Calculated properties

GaSb (F-43m) with Ge replacing 1.56% of the Ga atoms (2.7×10²⁰ cm⁻³), periodic array of neutral dopants, at the undoped r2SCAN+rVV10 lattice | DFT (r2SCAN) (remark: not checked against measurements) | SOC-induced change in E_F − E_CBM (undoped host, rigid-band approximation, same electron concentration): -0.004 eV